Task: estimate the RPBE result for a Ge dangling bond (backed by two Ge and one O) near the interface of GeO2 on Ge(001) (0.9 Å into the Ge from interface 1, total charge 0, reaction: Ge• + HF → Ge-F + H) (remark: one path at one site in one model; a route with other bond changes is lower; an end point may not be fully relaxed; more than one step, with one saddle converged; not checked against measurements).
Answer: apparent activation energy relative to the separated neutral dangling bond and gas-phase HF 2.09 eV